At the HSE level, a complex of a substitutional Pt dopant and a substitutional As dopant in c-Si (charge -1, spin 1, about C3v symmetry, nucleus: Si with 3 Si at 2.34 to 2.36 Å and 1 As at 2.37 Å, 3.88 Å from the atom with the most spin, mean of 3 alike) (remark: the ground state is unsure; sensitive to the k-mesh; rough, as it's sensitive to the k-mesh; the isotropic part lacks core polarization) shows an isotropic part of the ²⁹Si hyperfine tensor of -10.2 MHz and a ²⁹Si dipolar hyperfine coupling T (A∥ = a_iso + 2T) of -1.24 MHz.